First-principles data

zirconium vanadate (space group R-3, rhombohedral) / r2SCAN, of the electrons alone, at long wavelengths / index of refraction (n) 1.891 / birefringence Δn 0.036
RbSnF3 (space group R3c) / r2SCAN, of the electrons alone, at long wavelengths / index of refraction (n) 1.572 / birefringence Δn 0.007
Rh4Ge3Te5 (space group R3) / r2SCAN meta-GGA / heat of formation -0.4 eV/atom
ScNb2B2 (space group P4/mbm, tetragonal) / r2SCAN meta-GGA / heat of formation -0.5 eV/atom